First-principles data

clean (010) face of orthorhombic NiSi (Pnma, shortest axis b), surface Ni atom (bonded to 4 Si, and to Cl of the adsorbate; 0.2 Å above the adsorbate-free surface's top heavy atom) beside reacted SiMe2Cl2 (split into C2H6ClSi (on Ni and Si) and Cl (on Si)), coverage 0.89 per nm² by PBEsol ΔSCF on r2SCAN+rVV10 geometries (remark: its lab check passed, but had no case like this; the thin slab distorts; the surface is metastable, as it has a lower form; its calibration, in a metal, may not carry over; other products may be lower) -> Ni 2p3/2 core-electron binding energy (CEBE) from E$_{F}$ on a scale anchored to one measured line 852.79 eV
pristine NiAl (110) facet, surface Ni atom (bonded to 5 Al and 4 Ni, and to Cl of the adsorbate; 0.2 Å below the adsorbate-free surface's top heavy atom; one of 2 alike) beside reacted ClF3 (split into Cl (on Al and Ni) and 3 × F (on Al)), coverage 1.08 per nm² by PBEsol ΔSCF on r2SCAN+rVV10 geometries (remark: its lab check passed, but had no case like this; other products may be lower) -> Ni 2p3/2 core-electron binding energy (CEBE) from E$_{F}$ on a scale anchored to one measured line 852.31 eV, E$_{B}$(Ni 2p3/2) − E$_{B}$(substrate Ni 2p3/2) -0.56 eV